Computed values

Task: estimate the r2SCAN result for a Zn atom (bonded to 4 O; 3.76 Å from the defect) at an O vacancy holding one H (charge +1; as H on metal; the missing O was bonded to 4 Zn; nearest metals Zn at 1.8 Å, Zn at 1.9 Å, Zn at 2.6 Å, Zn at 2.7 Å and Zn at 3.1 Å) in Ga-Zn-O in the amorphous phase (Ga:Zn at. ratio 1:5) (remark: such values missed their lab check; a learned potential made the glass).
Answer: electric quadrupole interaction constant C_Q(⁶⁷Zn) -18.1 MHz and asymmetry parameter η of the electric field gradient tensor 0.80

Task: estimate the HSE06 on r2SCAN geometries result for a Zn atom (with a share of the trapped electrons; neighbours O at 2.03 and 2.10 Å; H at 1.58 Å; nearest metal Zn at 2.66 Å; 1.28 Å from the defect) at an O vacancy holding one H (charge -1; as H on metal; the missing O was bonded to 1 In and 3 Zn; nearest metals Zn at 1.3 Å, In at 2.0 Å, Zn at 2.1 Å, Zn at 2.3 Å and Zn at 3.1 Å) in In-Zn-O in the amorphous phase (In:Zn at. ratio 1:3) (remark: such values missed their lab check; a learned potential made the glass; it may ionize in a larger cell; metals trap two of the electrons, and in HSE06 such forms are almost never as stable as charge +1).
Answer: electric quadrupole interaction constant C_Q(⁶⁷Zn) -26.8 MHz and asymmetry parameter η of the electric field gradient tensor 0.80

Q: What does r2SCAN give for a Zn atom (neighbours O at 1.91, 1.94, 1.98 and 2.15 Å; nearest metal Zn at 2.89 Å; 2.56 Å from the defect) at interstitial H (charge +1; as a hydroxyl; nearest metals Ga at 2.3 Å, Zn at 2.6 Å, Zn at 2.6 Å, Ga at 3.1 Å and Zn at 3.1 Å) in Ga-Zn-O in the amorphous phase (Ga:Zn at. ratio 2:1) (remark: such values missed their lab check; a learned potential made the glass)?
A: The electric quadrupole interaction constant C_Q(⁶⁷Zn) is 29.2 MHz and the asymmetry parameter η of the electric field gradient tensor is 0.30.

Q: What does LAK on r2SCAN geometries give for a Zn atom (bonded to 4 O; 3.79 Å from the defect) at interstitial H (charge +1; as a hydroxyl; nearest metals Zn at 2.3 Å, Zn at 2.4 Å, Zn at 2.8 Å, Zn at 2.8 Å and Zn at 2.8 Å) in In-Zn-O in the amorphous phase (In:Zn at. ratio 1:5) (remark: such values missed their lab check; a learned potential made the glass)?
A: The electric quadrupole interaction constant C_Q(⁶⁷Zn) is -19.3 MHz.

Task: estimate the HSE06 on r2SCAN geometries result for a Zn atom (bonded to 3 O; to 4 O without the defect; 2.66 Å from the defect) at an O vacancy (charge +2; the missing O was bonded to 4 Zn; nearest metals Zn at 2.3 Å, Zn at 2.5 Å, Zn at 2.7 Å, Zn at 2.7 Å and Ga at 3.3 Å) in amorphous Ga-Zn oxide (Ga:Zn = 1:1) (remark: such values missed their lab check; a learned potential made the glass).
Answer: electric quadrupole interaction constant C_Q(⁶⁷Zn) 44.1 MHz

Q: What does r2SCAN give for a Zn atom (bonded to 4 O; 3.88 Å from the defect) at an O vacancy (charge 0; the missing O was bonded to 1 Ga and 2 Zn; nearest metals Ga at 1.4 Å, Zn at 1.5 Å, Zn at 2.1 Å, Zn at 3.1 Å and In at 3.5 Å) in a-InGaZnO (In:Ga:Zn = 2:1:3) (remark: such values missed their lab check; a learned potential made the glass)?
A: The electric quadrupole interaction constant C_Q(⁶⁷Zn) is 13.7 MHz and the asymmetry parameter η of the electric field gradient tensor is 0.77.

Q: What does r2SCAN give for a Zn atom (bonded to 4 O; 3.96 Å from the defect) at an O vacancy with one H 3.8 Å away (charge -1; as H on metal; the missing O was bonded to 2 Ga and 1 Zn; the metals nearest to the vacant site are Zn at 1.7 Å, Ga at 1.8 Å, Zn at 2.1 Å, Zn at 2.4 Å and Zn at 2.8 Å) in Ga-Zn-O in the amorphous phase (Ga:Zn at. ratio 1:2) (remark: such values missed their lab check; a learned potential made the glass; metals trap two of the electrons, and in HSE06 such forms are almost never as stable as charge +1)?
A: The electric quadrupole interaction constant C_Q(⁶⁷Zn) is 15.9 MHz and the asymmetry parameter η of the electric field gradient tensor is 0.59.

Task: estimate the LAK on r2SCAN geometries result for a Zn atom (bonded to 5 O; 2.45 Å from the defect) at interstitial H (charge -1; as a hydroxyl; nearest metals Zn at 2.4 Å, Zn at 2.5 Å, Zn at 2.5 Å, Zn at 2.5 Å and In at 3.1 Å) in In-Zn-O in the amorphous phase (In:Zn at. ratio 1:2) (remark: such values missed their lab check; a learned potential made the glass; it may ionize in a larger cell; metals trap two of the electrons, and in HSE06 such forms are almost never as stable as charge +1; includes a lasting rearrangement of the glass).
Answer: electric quadrupole interaction constant C_Q(⁶⁷Zn) 17.9 MHz

Q: What does r2SCAN give for a Zn atom (neighbours O at 1.98, 2.03, 2.13 and 2.39 Å; H at 1.69 Å; nearest metal Zn at 2.84 Å; 1.69 Å from the defect) at interstitial H (charge -1; as H on metal; nearest metals Zn at 1.7 Å, Zn at 1.9 Å, Zn at 2.0 Å, Zn at 3.1 Å and Zn at 3.4 Å) in amorphous In-Ga-Zn oxide (In:Ga:Zn = 1:3:6) (remark: such values missed their lab check; a learned potential made the glass; usually not the lowest form at this charge; includes a lasting rearrangement of the glass)?
A: The electric quadrupole interaction constant C_Q(⁶⁷Zn) is -19.0 MHz and the asymmetry parameter η of the electric field gradient tensor is 0.40.